Calculated properties

According to ωB97M-V//r²SCAN+rVV10, the reaction O-H* + SiCl4 → O-SiCl3* + HCl on amorphous Si2N2O slab bearing NH2 (1.7 nm⁻²), OH (3.4 nm⁻²) and NH (3.4 nm⁻²) (slab cell with a surface area of 1.18 nm²) (remark: not checked against measurements; its edge-sharing tetrahedra may be unusually reactive; one patch of a glass that a learned potential made; the slab has a lower form) has a ΔE, separated reactants → adsorbed products of -0.69 eV, a ΔE, separated reactants → separated products of -0.68 eV and a by-product desorption energy of 0.00 eV.

According to LAK on r²SCAN geometries, an In atom (bonded to 5 O; 2.51 Å from the defect) at interstitial H (charge +1; as a hydroxyl; nearest metals In at 2.5 Å, In at 2.6 Å, In at 2.9 Å, In at 3.2 Å and Zn at 3.2 Å) in amorphous ternary oxide containing indium and zinc in a mole ratio of 1 to 1 (remark: such values missed their lab check, which had only other elements; a learned potential made the glass; includes a lasting rearrangement of the glass) has a QCC C_Q for In-115 of 232 MHz.

At the PBEsol ΔSCF on r²SCAN+rVV10 geometries level, a surface Al atom (bonded to 6 Ni and 2 Al, and to O of the adsorbate; 0.2 Å above the adsorbate-free surface's top heavy atom; one of 2 alike) beside intact adsorbed Ti(OMe)4 on clean NiAl(110) slab (θ = 1.08 nm⁻²) (remark: its lab check passed, but had no case like this) shows an Al 2p3/2 CLS relative to the substrate component of 0.42 eV.

At the HSE06 level, nickel replacing zirconium in baddeleyite (O2Zr) (remark: this method missed its lab check) shows a most positive stable charge of 2 e.